Simulation summary

Within HSE, molybdenum on the titanium site (Mo_Ti) in rutile (TiO₂) (charge -1, spin 3/2, about D2h symmetry, nucleus: Ti with 6 O at 1.90 to 2.01 Å, 2.95 Å from the atom with the most spin, mean of 2 alike) (remark: not checked against measurements) is found to have a quadrupole coupling eQVzz/h of ⁴⁷Ti of 22.1 MHz and a field-gradient asymmetry η of 0.16. Within DD-PBE0 on HSE06 geometries, titanium on the lanthanum site (Ti_La) in hexagonal La₂O₃ (charge 0, spin 1/2, about Cs symmetry, nucleus: Ti with 4 O at 1.91 to 2.03 Å, part of the defect and with the most spin) (remark: not checked against measurements) is found to have a quadrupole coupling eQVzz/h of ⁴⁷Ti of -36.2 MHz. A complex of hydrogen at an interstitial site and titanium on the aluminum site (Hᵢ–Ti_Al) in wurtzite AlN (charge +1, spin 1/2, about Cs symmetry, nucleus: Ti with 4 N at 1.94 to 2.14 Å, part of the defect and with the most spin) was studied in HSE (remark: not checked against measurements; this charge is never the stable one), where its quadrupole coupling eQVzz/h of ⁴⁷Ti equals -32.5 MHz and its field-gradient asymmetry η equals 0.22. Within PBEsol on HSE06 geometries, titanium on the hafnium site (Ti_Hf) in polar orthorhombic HfO₂ (Pca2₁, #29) (charge +2, spin 1, about C1 symmetry, nucleus: Ti with 7 O at 1.91 to 2.25 Å, part of the defect, 2.25 Å from the atom with the most spin) (remark: not checked against measurements; a lower, rearranged state exists; the electron may be partly the host's own) is found to have a quadrupole coupling eQVzz/h of ⁴⁷Ti of 29.2 MHz. Within HSE, F on O's site next to Ti on Hf's site in HfSiO4 (I41/amd) (charge -1, spin 1, about Cs symmetry, nucleus: Ti with 7 O at 2.11 to 2.36 Å, part of the defect and with the most spin) (remark: not checked against measurements; the sign means little, as η is near 1) is found to have a quadrupole coupling eQVzz/h of ⁴⁷Ti of 40.6 MHz and a field-gradient asymmetry η of 0.98. A complex of titanium on the silicon site and sulfur on the carbon site (Ti_Si–S_C) in 4H-SiC (4H polytype, charge +1, spin 1/2, on the quasi-cubic site of C and the quasi-cubic site of Si, about Cs symmetry, nucleus: Ti with 4 C at 1.97 to 2.40 Å, 1 S at 2.39 Å and 1 Si at 2.64 Å, part of the defect and with the most spin) was studied in HSE (remark: not checked against measurements; not fully relaxed), where its quadrupole coupling eQVzz/h of ⁴⁷Ti equals 38.1 MHz and its field-gradient asymmetry η equals 0.69.